First-principles data

[r²SCAN+rVV10] Al1 Co1 Cu1 Ti1 (P4mm), (110) slab, 4.0 Å slab (remark: doubtful: it includes the strain energy of another functional's geometry): surface energy σ = 2.00 J/m²
[MACE-MPA-0 (machine-learned potential)] Ba3B6Sn2O16 (P-1): elastic-constant Debye temperature TD = 370.4 K